O at the Σ27 (115)[1-10] symmetric tilt grain boundary in fcc Cu, 1.0 solute atoms per nm² by DFT-PBEsol (remark: the same calculation in r2SCAN missed its lab check; may depend on the cell's size) → solute segregation energy from its most stable site in bulk Cu to the most favourable segregation site (negative for exothermic segregation) -0.81 eV